Mo3W (#166) | PBEsol + SOC | root mean square Fermi speed 0.85 ×10⁶ m/s | coupling weighted logarithmic mean phonon energy 22 meV | coupling weighted root mean square phonon energy 24 meV | lambda times mean square phonon energy 210 meV² | phonon energy below which half of lambda lies 23 meV | highest phonon energy 34 meV
Ni3Sn-type Ni3Zr | DFT (r2SCAN) | root mean square Fermi speed 0.23 ×10⁶ m/s | states of both spins at Fermi level 0.51 per eV per atom | electron phonon coupling lambda 0.15 | transport electron phonon coupling 0.18 | phonon energy below which half of the transport coupling lies 23 meV | phonon energy below which half of the resistivity at 77 K lies 18 meV
IrSn2 (Fm-3m) | DFT (r2SCAN) | root mean square Fermi speed 0.85 ×10⁶ m/s | coupling weighted logarithmic mean phonon energy 11 meV | coupling weighted root mean square phonon energy 14 meV | lambda times mean square phonon energy 92 meV² | phonon energy below which half of lambda lies 13 meV | highest phonon energy 22 meV
Ta4CuGe (I422) | PBEsol + SOC | root mean square Fermi speed 0.36 ×10⁶ m/s | coupling weighted logarithmic mean phonon energy 14 meV | coupling weighted root mean square phonon energy 16 meV | lambda times mean square phonon energy 98 meV² | phonon energy below which half of lambda lies 13 meV | highest phonon energy 36 meV
ScTe2 (#71) | DFT (r2SCAN) | root mean square Fermi speed 0.78 ×10⁶ m/s | coupling weighted logarithmic mean phonon energy 11 meV | coupling weighted root mean square phonon energy 14 meV | lambda times mean square phonon energy 94 meV² | phonon energy below which half of lambda lies 11 meV | highest phonon energy 29 meV
AlZn5Sc2 (#38) | DFT (r2SCAN) | root mean square Fermi speed 0.55 ×10⁶ m/s | coupling weighted logarithmic mean phonon energy 15 meV | coupling weighted root mean square phonon energy 20 meV | lambda times mean square phonon energy 160 meV² | phonon energy below which half of lambda lies 15 meV | highest phonon energy 40 meV
TaTe3 (Cmcm) | PBEsol + SOC | root mean square Fermi speed 0.44 ×10⁶ m/s | coupling weighted logarithmic mean phonon energy 11 meV | coupling weighted root mean square phonon energy 14 meV | lambda times mean square phonon energy 71 meV² | phonon energy below which half of lambda lies 12 meV | highest phonon energy 24 meV
Ir3MoTi4 (#139) | DFT (r2SCAN) | root mean square Fermi speed 0.40 ×10⁶ m/s | coupling weighted logarithmic mean phonon energy 15 meV | coupling weighted root mean square phonon energy 20 meV | lambda times mean square phonon energy 190 meV² | phonon energy below which half of lambda lies 13 meV | highest phonon energy 44 meV